thermal ALD of TiSi2 on Si/Ti-terminated C54-TiSi2(131) (axes a < b < c) from Ti(N(CH3)2)3Cp, then Si2H6, doses: 10 Pa for 2 s then 100 Pa for 10 s, with 5 s purges
functional: a mean-field microkinetic model on RPBE//rev-vdW-DF2 (worse than guessing on published processes)
remark: this model missed its lab check; the precursor already loosens a ligand as it lands; the model has no sink for the precursor's carbon, so any that stays limits growth; saturation is unsure, as dense layers rebuild the surface; no growth of TiSi2; that may be false, as this functional puts deposition too far uphill
net growth per cycle (GPC) of Si at 400 °C: 0.00 atoms/nm²
net growth per cycle (GPC) of Ti at 400 °C: 0.00 atoms/nm²

surface step SiH₃N(CH₃)₂* → N(CH₃)₂* + SiH₃* on Si-terminated tetragonal WSi₂(112) with a preadsorbed Br coverage of 6.4 nm⁻², 1.24 nm² cell
functional: optB88-vdW//rev-vdW-DF2
remark: the same calculation in rev-vdW-DF2 missed its lab check on clean surfaces' barriers; the surface itself rearranges; the layer has a lower arrangement that the search missed
E_TS − E_IS, with the adsorbed reactant as initial state: 2.01 eV

interstitial O near the interface of Al2O3 on 4H-SiC(0001), 0.4 Å into the amorphous Al2O3 from interface 2, the C face, (000-1), of 4H-SiC against Al2O3, bonded to 1 C + 2 Si at charge +2, bonded to 1 Al + 1 C at charge -2
functional: hybrid DFT (HSE06)
remark: one site in one model; its depth differs with its charge; this method missed its lab check
disproportionation energy U_eff for 2 D^q → D^(q+1) + D^(q−1), q = +1: -1.27 eV

clean Si(100)-p(2×2) with buckled dimers, Si atom (in C8H21N2Si; bonded to H and 2 N, and to Si of the surface) of reacted SiH2(NHtBu)2 (split into C8H21N2Si (on Si) and H (on Si)), coverage 0.42 per nm²
functional: r2SCAN on r2SCAN+rVV10 geometries
remark: other products may be lower
ground-state Bader charge of Si: 1.96 e
Si Bader charge (core-hole state, incl. hole charge): 1.38 e
Bader electron gain ΔN of the adsorbate in response to core ionization (overestimates the transferred charge): 0.72